Calculations on Pca2_1 Hf0.5Zr0.5O2:Al with 6.25% Al on the cation sublattice and 1.56% compensating plus 3.12% uncompensated V_O on the O sublattice (0 GPa, one Hf15Zr15Al2O61 quasirandom supercell, spatially uniform +P to −P switching, cross-plane oxygen motion through Pbcm) with DFT-r2SCAN (remark: the same calculation in r2SCAN+rVV10 missed its lab check; real films switch at far lower fields) yield an intrinsic coercive field from the path's steepest slope (forward) of 18.4 MV/cm and an intrinsic coercive field from the path's steepest slope (backward) of 14.6 MV/cm.
Calculations on the reaction Zr-O + H2 → Zr-H + H-O of one molecule with one Zr-O bond in amorphous ZrO2 (at one 2.13 Å bond picked as typical, with the attacked Zr bonded to 6 O, and the leaving O to 3 Zr at angles of 110° and 143° to the bond, in the product) with r2SCAN+rVV10 (remark: a learned potential made the glass; other bonds change too; the attacked bond doesn't fully break) yield a distance from the attacked Zr to the leaving O of 2.30 Å, a distance from the attacked Zr to the molecule's attacking H of 1.89 Å, a distance from the molecule's attacking H to the transferred H of 2.74 Å and a distance from the leaving O to the transferred H of 0.98 Å.